According to HSE06 on r²SCAN+rVV10 geometries, Zr-substituted perovskite PbTiO₃ (6 Zr on Ti sites per 8 formula units) (single quasi-random supercell, zero stress) (remark: not checked against measurements) has an energy relative to 0.25 perovskite PbTiO3 + 0.75 perovskite PbZrO3 of 43.9 meV per formula unit.